DFT results

With hybrid DFT (HSE06), we obtain for the (110) surface plane of cadmium diphosphide (CdP$_{2}$) (Pna2$_{1}$) (Cd termination above CdP$_{2}$, from the bulk band edges) a valence band maximum below the vacuum level of 5.15 eV. Calculations on the (31$\bar{1}$) surface plane of ordered Sr$_{0.5}$Ca$_{0.5}$N (C2/m) (Ca termination above Sr$_{2}$N$_{4}$, from the bulk band edges) with DFT (r2SCAN) yield a valence band maximum below the vacuum level of 2.62 eV. Calculations on the (100) surface plane of monoclinic BaMo$_{2}$TeO$_{9}$ (O (out of 3 O) termination above 2 O (out of 3 O) and Mo$_{2}$O, from the bulk band edges) with hybrid DFT (HSE06) yield a valence band maximum below the vacuum level of 9.16 eV. Calculations on the (110) surface plane of SrGe$_{2}$O$_{5}$ (C2/c) (O termination above Sr, from the bulk band edges) with hybrid DFT (HSE06) yield a valence band maximum below the vacuum level of 8.59 eV. Calculations on the (112) surface plane of Y$_{4}$Hf$_{3}$O$_{12}$ (P$\bar{1}$) (O termination above O and 4 O, from the bulk band edges) with hybrid DFT (HSE06) yield a valence band maximum below the vacuum level of 7.35 eV. With hybrid DFT (HSE06), we obtain for the (001) surface plane of CaCoP$_{2}$O$_{7}$ (P$\bar{1}$) (O termination above O and CaP, from the bulk band edges) a valence band maximum below the vacuum level of 8.46 eV. Calculations on the (001) surface of CoGeTe (Pbca) (ending in Te over Co, from the bulk band edges) with DFT (r2SCAN) yield a valence band maximum below the vacuum level of 4.98 eV. With hybrid DFT (HSE06), we obtain for the (100) surface of K3Os(SO2)(CN)4·H2O (P-1) (ending in half a plane of K over H, from the bulk band edges) a valence band maximum below the vacuum level of 5.14 eV.